Calculated properties

Within DFT-PBEsol, Hf₂MoZn₂ (Cmmm) is found to have a bulk elastic modulus of 132 GPa.
Within EAM (force field), Mg₄Co (C2/c) (remark: doubtful: it relaxed to a cell whose proportions differ from the given one's by over 8%) is found to have a bulk elastic modulus of 44 GPa.